First-principles data

With PBE, we obtain for the (11-20) surface of Cu2TeSe [P-6m2] (4.1 Å film) a density of states within about 0.2 eV of the Fermi level of 1.016 states/eV per atom. Calculations on a TaW(0 1 0) slab [No. 65] (film thickness 6.9 Å) with PBE yield a density of states within about 0.2 eV of the Fermi level of 0.915 states/eV per atom. Calculations on a η-TiNi3(0001) slab (film thickness 6.2 Å) with r2SCAN (remark: doubtful) yield a density of states within about 0.2 eV of the Fermi level of 0.814 states/eV per atom. Calculations on a KFe2S3(1 1 0) slab [No. 63] (film thickness 20.0 Å) with r2SCAN (remark: doubtful) yield a density of states within about 0.2 eV of the Fermi level of 0.585 states/eV per atom. With r2SCAN+rVV10, we obtain for a FeSi-type PtAl(0 0 1) slab (film thickness 4.9 Å) a density of states within about 0.2 eV of the Fermi level of 0.365 states/eV per atom. With r2SCAN, we obtain for a B19 WIr(1 0 0) slab (film thickness 6.7 Å) a density of states within about 0.2 eV of the Fermi level of 0.901 states/eV per atom. Calculations on a film, in (111) orientation, of silver (≈12 Å thick, Ag → Au substitution at the outermost Ag sites) with PBEsol yield a density of states within about 0.2 eV of the Fermi level of 0.294 states/eV per atom. With r2SCAN, we obtain for a PdNiSi2(0 1 0) slab [No. 26] (film thickness 11.7 Å) a density of states within about 0.2 eV of the Fermi level of 0.441 states/eV per atom. With WC, we obtain for a film, in (101) orientation, of dicobalt boride (thickness ≈ 8 Å) a density of states within about 0.2 eV of the Fermi level of 1.191 states/eV per atom, a spin polarisation near the Fermi level of -56.64 % and a largest spin moment on one atom of 1.219 μB. With PBEsol, we obtain for a D0c Pt3Al(1 0 1) slab (film thickness 4.5 Å) a density of states within about 0.2 eV of the Fermi level of 0.875 states/eV per atom. With LDA, we obtain for a Ti2Nb5(1 1 0) slab [No. 12] (film thickness 13.5 Å) a density of states within about 0.2 eV of the Fermi level of 1.560 states/eV per atom. Calculations on a Cu3Au-type ZrIr3(1 1 1) slab (film thickness 4.6 Å) with PBEsol yield a density of states within about 0.2 eV of the Fermi level of 0.744 states/eV per atom. Calculations on CdGeSe3 [No. 160] with r2SCAN yield a density of states within about 0.2 eV of the Fermi level of 0.548 states/eV per atom. Calculations on a Mo2Re(0 0 1) slab [No. 69] (film thickness 6.6 Å) with LDA yield a density of states within about 0.2 eV of the Fermi level of 1.232 states/eV per atom. With r2SCAN+SOC, we obtain for beta-tin-type indium antimonide a density of states within about 0.2 eV of the Fermi level of 0.387 states/eV per atom and a mean Fermi velocity of 12.64 10⁵ m/s. Calculations on a Fe2CoNi(0 0 1) slab [No. 63] (film thickness 6.1 Å) with PBEsol yield a density of states within about 0.2 eV of the Fermi level of 0.887 states/eV per atom, a spin polarisation near the Fermi level of -60.81 % and a largest spin moment on one atom of 2.856 μB. With PBE, we obtain for a barium disilicide(11-20) slab [No. 191] (film thickness 12.3 Å) a density of states within about 0.2 eV of the Fermi level of 0.352 states/eV per atom. With LDA, we obtain for a CoNiSi4(1 1 0) slab [No. 141] (film thickness 7.6 Å) a density of states within about 0.2 eV of the Fermi level of 0.390 states/eV per atom. With PBEsol, we obtain for a RuIrGeSi(1 1 0) slab [No. 99] (film thickness 8.2 Å) a density of states within about 0.2 eV of the Fermi level of 0.562 states/eV per atom. Calculations on MoRu [No. 187] with optB88-vdW yield a density of states within about 0.2 eV of the Fermi level of 0.905 states/eV per atom and a mean Fermi velocity of 5.211 10⁵ m/s. Calculations on SnCSi6 [R3m] with PBEsol (remark: doubtful) yield a density of states within about 0.2 eV of the Fermi level of 0.104 states/eV per atom. With PBE, we obtain for HfNiSi2 [Pmn21] a density of states within about 0.2 eV of the Fermi level of 0.294 states/eV per atom. Calculations on the (100) surface of Fe2ZrSi2 [I4/mmm] (7.6 Å film) with PBEsol (remark: doubtful) yield a density of states within about 0.2 eV of the Fermi level of 0.953 states/eV per atom. Calculations on the (11-20) surface of Bh CoPt [P-6m2] (9.4 Å film) with PBEsol yield a density of states within about 0.2 eV of the Fermi level of 1.280 states/eV per atom, a spin polarisation near the Fermi level of -70.32 % and a largest spin moment on one atom of 2.011 μB.